First-principles data

Formula; Case; Theory; Remark; Result
bare Ru(0001); "reaction Ru(tmm)(CO)3 → C7H5O3Ru* + H* (by C-H scission; Ru(tmm)(CO)3 = tricarbonyl(trimethylenemethane)ruthenium) at a full inhibitor layer of (dimethylamino)trimethylsilane (bound by SiMe3(NMe2) → SiC5H14N* + ½ H2; 1.9 per nm²), 1.57 nm² cell, gas at 10 Pa"; transition-state theory on rev-vdW-DF2//r2SCAN+rVV10; "not checked against measurements; from a constrained structure, not a true saddle; the inhibitors move aside, over an unknown barrier; the rate leaves out the wait in a deeper state, so may be far too fast; the top may be a constrained point on the way into the layer; with estimated vibrations"; log10 of the first-order rate constant for reaction of the adsorbed species, in s⁻¹, at 250 °C 1.2
a-HfO2 with an OH site density of 6.7 sites/nm²; "reaction O-[C3H9Si]* + Ru(EtCp)2 → O-Ru(EtCp)* + [C3H9Si]EtCp (Ru(EtCp)2 = bis(ethylcyclopentadienyl)ruthenium) at a full inhibitor layer of (dimethylamino)trimethylsilane (bound by SiMe3(NMe2) + H* → SiC3H9* + C2H7N; 2.5 per nm²), less one molecule per cell,, A = 1.19 nm², P = 10 Pa"; transition-state theory on optB88-vdW//r2SCAN+rVV10; "not checked against measurements; a higher saddle may lie on the way; an unconfirmed saddle; one patch of a glass that a learned potential made; with estimated vibrations"; log10 of the first-order rate constant for reaction of the adsorbed species, in s⁻¹, at 250 °C -27.7
bare TiN(100); "reaction Ru(EtCp)(dmpd) → Ru(dmpd)* + EtCp* (Ru(EtCp)(dmpd) = (2,4-dimethylpentadienyl)(ethylcyclopentadienyl)ruthenium) at a full inhibitor layer of butanal (bound by butanal → C4H7O* + ½ H2; 5.6 per nm²), less one molecule per cell,, 1.78 nm² cell, gas at 10 Pa"; transition-state theory on optB88-vdW//r2SCAN+rVV10; "not checked against measurements; a structure isn't fully relaxed; a surface atom is drawn up, over an unknown barrier; from a constrained structure, not a true saddle; its electronic state is in doubt; with estimated vibrations"; log10 of the first-order rate constant for reaction of the adsorbed species, in s⁻¹, at 250 °C -51.0
SiOCH, modeled as methylated amorphous SiO2 with 2.8 Si-CH3 and 1.4 OH per nm²; "reaction O-[C3H9Si]* + SiH2I2 → O-SiH2I* + [C3H9Si]I at a full inhibitor layer of (dimethylamino)trimethylsilane (bound by SiMe3(NMe2) + H* → SiC3H9* + C2H7N; 0.7 per nm²), A = 1.45 nm², P = 10 Pa"; transition-state theory on rev-vdW-DF2//r2SCAN+rVV10; "not checked against measurements; one patch of a glass that a learned potential made; the slab may have a lower form; with estimated vibrations"; log10 of the first-order rate constant for reaction of the adsorbed species, in s⁻¹, at 400 °C -4.3
a-Al2O3 with an OH site density of 7.2 sites/nm²; "reaction O-H* + Mo(PhEt)2 → O-Mo(PhEt)(PhEt·H)* (Mo(PhEt)2 = bis(ethylbenzene)molybdenum) at a full inhibitor layer of butylphosphonic acid (bound by BuPO3H2 + OH* → PC4H10O3* + H2O; 5.4 per nm²), less one molecule per cell,, A = 1.11 nm², P = 10 Pa"; transition-state theory on HSE06-D3(BJ)//r2SCAN+rVV10; "not checked against measurements; crowded by its periodic images; from a constrained structure, not a true saddle; one patch of a glass that a learned potential made; the reference layer relaxed to a lower form; the slab has a lower form; with estimated vibrations"; log10 of the first-order rate constant for reaction of the adsorbed species, in s⁻¹, at 250 °C -73.0
amorphous Si3N4 with 4.3 NH2 and 4.3 NH per 100 Å² of surface; "reaction Ru(tmm)(CO)3 → Ru(tmm)(CO)2* + CO (Ru(tmm)(CO)3 = tricarbonyl(trimethylenemethane)ruthenium) at a full inhibitor layer of butanoic acid (bound by nPrCOOH + NH2* → C4H7O2* + NH3; 4.3 per nm²), A = 1.16 nm², P = 10 Pa"; transition-state theory on ωB97M-V//r2SCAN+rVV10; "not checked against measurements; from a constrained structure, not a true saddle; its edge-sharing tetrahedra may be unusually reactive; one patch of a glass that a learned potential made; the slab has a lower form; with estimated vibrations"; log10 of the first-order rate constant for reaction of the adsorbed species, in s⁻¹, at 250 °C -17.4
a-Ta2O5 with an OH site density of 4.7 sites/nm²; "reaction O-[C4H12NSi]* + MoCl5 → O-MoCl4* + [C4H12NSi]Cl at a full inhibitor layer of bis(dimethylamino)dimethylsilane (bound by SiMe2(NMe2)2 + H* → SiC4H12N* + C2H7N; 3.1 per nm²), less one molecule per cell,, A = 1.27 nm², P = 10 Pa"; transition-state theory on optB88-vdW//r2SCAN+rVV10; "not checked against measurements; an unconfirmed saddle; one patch of a glass that a learned potential made; other bonds change too; the adsorbed precursor is ionized, so this holds only at about one per cell; the slab has a lower form; with estimated vibrations"; log10 of the first-order rate constant for reaction of the adsorbed species, in s⁻¹, at 400 °C -0.3
amorphous MoO3 with 4.1 OH per nm² (a model of molybdenum's native oxide); "reaction O-H* + Hf(NMe2)4 → O-Hf(NMe2)3* + HNMe2 (Hf(NMe2)4 = tetrakis(dimethylamido)hafnium) at a full inhibitor layer of ethanol (bound by EtOH + OH* → C2H5O* + H2O; 3.4 per nm²), 1.46 nm² cell, gas at 10 Pa"; transition-state theory on optB88-vdW//r2SCAN+rVV10; "not checked against measurements; from a constrained structure, not a true saddle; its electronic state is in doubt; may be too low, as electrons probably enter the slab's coarsely sampled conduction band; one patch of a glass that a learned potential made; with estimated vibrations"; log10 of the first-order rate constant for reaction of the adsorbed species, in s⁻¹, at 250 °C 7.5
bare W(110); "reaction Mo(cht)(CO)3 → C10H7MoO3* + H* (by C-H scission; Mo(cht)(CO)3 = tricarbonyl(cycloheptatriene)molybdenum) at a full inhibitor layer of 3-hexyne (bound by hexyne → C6H9* + ½ H2; 3.4 per nm²), 1.48 nm² cell, gas at 10 Pa"; transition-state theory on optB88-vdW//r2SCAN+rVV10; "not checked against measurements; from a constrained structure, not a true saddle; the top may be a constrained point on the way into the layer; with estimated vibrations"; log10 of the first-order rate constant for reaction of the adsorbed species, in s⁻¹, at 250 °C -23.7
clean Mo(110); "reaction MoCp2H2 → MoH(C5H5)2* + H* (MoCp2H2 = bis(cyclopentadienyl)dihydridomolybdenum) at a full inhibitor layer of bis(dimethylamino)dimethylsilane (bound by SiMe2(NMe2)2 → SiC6H17N2* + ½ H2; 2.0 per nm²), A = 1.54 nm², P = 10 Pa"; transition-state theory on optB88-vdW//r2SCAN+rVV10; "not checked against measurements; from a constrained structure, not a true saddle; the inhibitors move aside, over an unknown barrier; the top may be a constrained point on the way into the layer; with estimated vibrations"; log10 of the first-order rate constant for reaction of the adsorbed species, in s⁻¹, at 250 °C -4.2